First-principles data

Crystal  Symmetry  Case  Theory  Result
Ga7Al3  C2/m, #12  (110) slab, 3.8 Å thick  DFT (r2SCAN)  average nearest-neighbor distance 2.631 Å; shortest interatomic contact 2.566 Å
InGaS2Se  Cmc21, #36  2D slab, 2-layer slab  rVV10  E_vac − E_CBM 5.16 eV
BaCu4P2  R-3m  Pb substituting for Cu (6-fold site), 1 in 16  hybrid DFT (HSE06)  electronic density of states near the Fermi level (within about 0.4 eV) 0.137 states/eV per atom
Ti5Co2  P-1  Sc substituting for Ti (12-fold site), 1 in 20  DFT (PBEsol)  substitution energy 0.44 eV